Task: estimate the r²SCAN+rVV10 result for a cubic AgBr(110)/tetragonal CuGaSe2(110) stack.
Answer: interfacial work of separation 0.688 J m⁻², minimum interfacial distance 2.54 Å and interfacial dipole 0.00609 eV

Task: estimate the r²SCAN+rVV10 result for a B2 TiTc(100)/bcc Mo(100) stack, fit 4.
Answer: interfacial work of separation 8.23 J m⁻², minimum interfacial distance 2.67 Å and Φ(TiTc) − Φ(Mo) 0.205 eV

Task: estimate the r²SCAN+rVV10 with HSE06 band edges result for the Ru(0001)/TiO2(101) (rutile type) interface.
Answer: Schottky barrier to the conduction band 0.745 eV
In the lab, Ru on TiO2 (rutile) shows a Schottky barrier for electrons of 0 eV (n-type, in hydrogen atmosphere).

Task: estimate the r²SCAN+rVV10 result for a hexagonal TaB2(0001)/hexagonal Pd2Si(0001) stack, fit 2.
Answer: interfacial work of separation 4.23 J m⁻², minimum interfacial distance 2.58 Å and Φ(TaB2) − Φ(Pd2Si) 0.386 eV

Q: What does r²SCAN+rVV10 give for the Cr(110)/BaO-ended cubic perovskite-type BaZrO3(001) interface (remark: this method failed a lab check: a work of adhesion's change between two substrates)?
A: The interfacial work of separation is 1.06 J m⁻², the work of adhesion (capped at twice the metal surface energy) is 1.06 J m⁻² and the wetting angle is 131 °.

Q: What does r²SCAN+rVV10 give for a tetragonal Ti5Si4(100)/hexagonal InGaO3(10-10) stack?
A: The minimum interfacial distance is 1.88 Å and the interfacial dipole is -0.398 eV.

Q: What does r²SCAN+rVV10 with HSE06 band edges give for P-4m2 AlInP2(100) [zincblende (110)] on F-43m BeS(110)?
A: The valence-band offset (AlInP2 minus BeS) is 1.66 eV and the conduction-band offset (AlInP2 minus BeS) is -0.231 eV.

Q: What does r²SCAN with hybrid band edges give for the a-Al0.7B0.3O0.6N0.6/GaN heterojunction (remark: a learned potential made the glass)?
A: The valence-band offset ΔEv (hole barrier) is -0.180 eV.

Task: estimate the r²SCAN+rVV10 result for a cubic SrTe(100)/cubic AlAs(110) stack.
Answer: interfacial work of separation 0.338 J m⁻², minimum interfacial distance 2.80 Å and interfacial dipole -1.02 eV

Task: estimate the r²SCAN+rVV10 result for a monoclinic Pt3Si(10-1)/tetragonal BaTiO3(110) stack (remark: this method failed a lab check: work of separation).
Answer: interfacial work of separation 1.35 J m⁻²

Task: estimate the r²SCAN+rVV10 with HSE06 band edges result for Pna21 BeSiN2(010) on Fm-3m HfO2(110).
Answer: valence-band offset (BeSiN2 minus HfO2) 1.18 eV and conduction-band offset (BeSiN2 minus HfO2) 2.25 eV

Q: What does a learned potential, on a structure that it relaxed and DFT didn't give for rocksalt CaO (partner: Mg(0001), face: (1 0 0))?
A: The MLIP work of adhesion Wad with Mg(0001) (MLIP-relaxed structure, no DFT relaxation) is 0.49 J m⁻².